DFT results

Within the RPA on formation and cohesion (on r2SCAN's orbitals), Th₂CN (R3̄m, #166) is found to have a formation energy by the RPA of -1.01 eV per atom.

CaLaY2Te4 (P4/mmm) was studied in r2SCAN+rVV10, where its formation energy equals -1.68 eV/atom.

Within Boltzmann equation in r2SCAN, LaBiO₃ (R3c, #161) (temperature: 300) is found to have a mean lattice thermal conductivity in r2SCAN at 300 K of 2.53 W/(m K), a lattice thermal conductivity in its worst direction at 300 K by the Boltzmann equation in r2SCAN of 2.24 W/(m K), a ratio of the best direction's lattice thermal conductivity to the worst's at 300 K by the Boltzmann equation in r2SCAN of 1.19, a mean width of the phonons, as a share of their frequency, at 300 K by the Boltzmann equation in r2SCAN of 4.32 % and a share of the lattice thermal conductivity that is tunnelling between modes at 300 K by the Boltzmann equation in r2SCAN of 14.85 %.

delafossite copper indium oxide(011̄2) surface was studied in r2SCAN+U, where its ionization energy equals 5.34 eV.

ternary skutterudite Ge₃Ir₂Se₃ was studied in Meep, on r2SCAN with the gap of HSE06, where its wire-grid extinction ratio at 365 nm equals 37.6 dB and its wire-grid transmittance at 365 nm equals 51 %.

titanium orthosilicate (Cmmm, #65) was studied in r2SCAN, where its shear modulus equals 161 GPa and its Young's modulus equals 403 GPa.

Within optB86b-vdW, neodymium nitride (R3m, #160) (remark: 4f moments left out) is found to have a net magnetic moment of 0.00 μB/atom. In experiments on NdN (NaCl type, Fm-3m), the saturation moment per atom is 1.55 μB (0 K).

Within Kwant, on bands from HSE06 with spin-orbit coupling, In₃AlGeSiAs₄ (Cm, #8) (donors: 10, acceptors: 10, bias: 0.3) is found to have a tunnelling current at a reverse bias of 0.3 V of 6.6 log₁₀ of A/cm², a tunnelling resistance at zero bias of -6.8 log₁₀ of Ω cm² and a peak forward tunnelling current of 5.6 log₁₀ of A/cm².